formula; space group; case; functional; remark; result
SiH4 adsorbed on the Mo(110) surface precovered with 2.7 × 10^14 N(CH3)2/cm²; -; 1.12 nm² cell; rev-vdW-DF2; "this method missed its lab check on clean surfaces; the layer rearranges into a higher form than its reference, and a lower one may exist; an adsorbed state may be short-lived; it may split as it lands"; "adsorption energy (negative if bound) -2.35 eV; change in adsorption energy from the clean surface (positive if weaker) 0.10 eV"
amorphous In-Ga-Zn oxide (In:Ga:Zn = 3:1:2); -; Ga atom (bonded to 5 O at 1.84 to 2.10 Å), defect-free, quenched sample 2; LAK on r2SCAN geometries; "such values missed their lab check; a learned potential made the glass"; quadrupole coupling C_Q of ⁷¹Ga 12.5 MHz
cubic diamond (C); -; nearest-neighbor H_{i}–V_{C} pair, charge 0, spin 3/2, about C3v symmetry, nucleus: C with 4 C at 1.53 to 1.55 Å, 2.39 Å from the atom with the most spin, mean of 9 alike; HSE06 hybrid DFT; "a state with opposed spins is lower; not HSE06's ground state"; "principal ¹³C hyperfine value (smallest in size) 10.0 MHz; principal ¹³C hyperfine value (middle in size) 10.1 MHz; principal ¹³C hyperfine value (largest in size) 15.8 MHz; core-polarization part of the isotropic ¹³C hyperfine coupling -1.74 MHz"
tetragonal PbTiO3; P4mm; interstitial W; DD-RSH-CAM; "a lower state may be missing; spin-orbit coupling matters here, and is left out; less sure for a partly filled d or f shell; the guest may have taken a host atom's site; this method missed its lab check"; "transition level above valence band (+5/+3) 2.09 eV; transition level below conduction band (+5/+3) 1.79 eV"
V5P3; P63/mcm; -; rev-vdW-DF2; not checked against measurements; "harmonic free energy of formation at 200 °C (from solid V and black phosphorus) -0.767 eV/atom; harmonic free energy of formation at 300 °C (from solid V and black phosphorus) -0.760 eV/atom; harmonic free energy of formation at 400 °C (from solid V and black phosphorus) -0.753 eV/atom"
substrate-free HfO2 film 5 cation layers thick, cut parallel to the (111) plane of the monoclinic P21/c crystal; -; with 4 HF taken up on each face per 49 Å² cell; r2SCAN on r2SCAN+rVV10 geometries; "not checked against measurements; sensitive to the arrangement of H"; magnitude of the difference between its faces' vacuum levels 0.00 eV
a 6-atom Zn cluster on monolayer WSe2; -; lowest heaped or upright form; r2SCAN+rVV10; -; "shortest Zn-Zn distance within the cluster 2.56 Å; shortest distance to a surface Se atom 3.06 Å; net Bader charge on the cluster 0.26 e; net Hirshfeld spin moment on the cluster 0.0 μB; adhesion energy against the free cluster frozen in this shape (positive if bound) 1.14 eV"
dissociation step EtC5H5(ad) → EtC5H4(ad) + H(ad) on the Rh(211) facet; -; EtCpH: 1-ethylcyclopentadiene; optB88-vdW//rev-vdW-DF2; not checked against measurements; reaction energy (each species adsorbed separately) -0.23 eV
surface-hydroxylated (0001) α-Al2O3 (areal density of bridging OH = 15.3 nm⁻²); -; "Hf atom (in C3H9HfO3; bonded to 3 O, and to 3 O of the surface) of the adsorbed product of the step O-H* + Hf(OMe)4 → O-Hf(OMe)3* + MeOH, coverage 0.73 per nm²"; PBEsol ΔSCF on r2SCAN+rVV10 geometries; "its lab check passed, but had no case like this; its calibration, in a metal, may not carry over; the product may have lower forms; less sure for a transition metal in a compound"; core-level Hf 4f7/2 binding energy (from the vacuum level of the adsorbate-free surface, calibrated to one measured line) 19.57 eV
ZrO2:Sr (3.12 cat%) in the monoclinic P21/c phase with compensating V_O on 1.56% of sites; -; clamped to the polar phase's (001) plane at -1% biaxial strain, in its own lowest orientation, one quasi-random Zr31SrO63 cell; r2SCAN+rVV10; -; "density 5.885 g/cm³; effective polar phonon frequency 353 cm-1"
gas-phase dissociative electron attachment e⁻ + ZnEt(OMe) → ZnEt + OCH3⁻; -; -; CCSD(T)//ωB97X-D3(BJ); not checked against measurements; thermochemical threshold energy at 0 K 2.29 eV
gaseous MoO(NMe2); -; name: (dimethylamido)oxomolybdenum; ωB97M-V//ωB97X-D3(BJ); -; ground-state spin multiplicity 4
TiAl3; #139; bound F–vacancy pair, with the vacancy on the Al site,, the lowest of the inequivalent Al sites, F next to 2 Ti and 2 Al; r2SCAN meta-GGA; -; "shortest F-Ti distance 2.12 Å; shortest F-Al distance 2.70 Å; distance of F from the nearest ideal Al site (a vacated one) 0.55 Å"
wurtzite AlN with Mg on 16.7% of the cation sites and Ta on 8.33% of the cation sites; -; (0001) film at -3% biaxial strain, one quasi-random Al36Mg8Ta4N48 cell, lowest unconstrained path found for polarization reversal in 48 formula units; HSE06 on r2SCAN+rVV10 geometries; not checked against measurements; switching barrier 88.4 meV per formula unit
c-In2O3; -; V_In, C2-symmetric In site, charge -3, no free-carrier scattering, 1e20 defects/cm³; PBEsol (partly with r2SCAN force constants) + T-matrix and Boltzmann transport; "the same calculation in r2SCAN missed its lab check on dopants that give free carriers; the defect's scattering is probably a little low; the change in the bonds probably reaches beyond the atoms calculated; a lower structure may have been missed; this charge state may not be the stable one"; "lattice thermal conductivity at 200 K 14.2 W/(m K); lattice thermal conductivity at 400 K 7.45 W/(m K); lattice thermal conductivity at 600 K 5.30 W/(m K)"
the gas-phase dissociative electron attachment e⁻ + MnO3Cl → MnO2Cl⁻ + O; -; -; PBE0-D3(BJ)//ωB97X-D3(BJ); "not checked against measurements; the double hybrid and the other functionals disagree; a ground state's spin is unsure"; thermochemical threshold energy at 0 K -0.83 eV